crystal	symmetry	case	method	density of states within about 0.2 eV of the Fermi level [states/eV per atom]	spin polarisation near the Fermi level [%]	largest spin moment on one atom [μB]
AuPd2Fe(110)	P4/mmm, #123	5.9 Å film	BLYP	0.733	-66.04	3.281